Simulation summary

free-standing (100) film of 3 cation layers cut from body-centred tetragonal (P42/mnm) GaN, hkl relative to a 5.5 Å × 5.5 Å × 3.2 Å cell, unpassivated; one-shot HSE06 on r2SCAN+rVV10 orbitals and geometries (remark: not checked against measurements; the k-mesh can miss a band edge); average ionization potential of the two surfaces 6.36 eV; electron affinity referenced to the mean vacuum level of the two surfaces 3.18 eV; calculated energy gap (counting any surface states) 3.18 eV
β-Si3N4(0001) functionalized with NH2 at 6.0/nm² and NH at 6.0/nm², band of the N-H stretch of weakly hydrogen-bonded NH bonded to two Si (one mode per cell) at the reacting site before the step N-H* + Hf(NMe2)4 → N-Hf(NMe2)3* + HNMe2, 1.5 nm² surface cell; rev-vdW-DF2; mean length of the bonds involved in the stretch 1.032 Å
Cl loss from SiBr3Cl* to give SiBr3* and Cl* on the Si-terminated (210) facet of TiSi (axis convention b < c < a); RPBE//rev-vdW-DF2 (remark: not checked against measurements); reaction energy relative to isolated adsorbed species, without coadsorbate interactions -1.46 eV
tetragonal-phase (P4mm) BaTiO3(001) with RuO2-terminated SrRuO3(001) top and bottom contacts shorted together, 17 cation planes thick, ending in BaO, at -2% biaxial strain, cubic perovskite SrRuO3 strained to fit the film, abrupt single-domain model, at the interface that the polarization points toward; r2SCAN+rVV10 (remark: not checked against measurements); distance between the film's outermost cation plane and the first electrode plane 1.97 Å; buckling of the first electrode layer 0.01 Å; net charge of the nearer electrode half by Bader partitioning, normalised to interface area -2.04 e/nm²; average Bader charge of the film's outermost O atoms -1.21 e; furthest extent of the film's oxygen beyond its last cation layer towards the electrode -0.15 Å